Simulation summary

Ta2NbRh (space group Ama2) by r2SCAN meta-GGA → average QTAIM charge of Ta 0.58 e, average QTAIM charge of Nb 0.66 e, average QTAIM charge of Rh -1.82 e
Ni₂O₄Zn (space group P1) by r²SCAN+U → average QTAIM charge of Zn 1.36 e, average QTAIM charge of Ni 1.45 e, average QTAIM charge of O -1.07 e
C₄Hf₂NbTi (space group P2/m) by r2SCAN meta-GGA → average QTAIM charge of Hf 2.03 e, average QTAIM charge of Ti 1.80 e, average QTAIM charge of Nb 1.93 e, average QTAIM charge of C -1.95 e
Au₄Ba₃ (space group Immm) by r2SCAN meta-GGA → average QTAIM charge of Ba 1.29 e, average QTAIM charge of Au -0.97 e